formula, space group, case, method, result
Heusler MnCo2Ge, -, under uniaxial strain of -0.8% in the [111] direction, r²SCAN, V/N 11.4 Å³ per atom
Ca3Sr3As4P2, P-62m, -, MACE-MPA-0 (machine-learned potential), softest optical mode frequency at q = 0 (negative if unstable) 47.44 cm⁻¹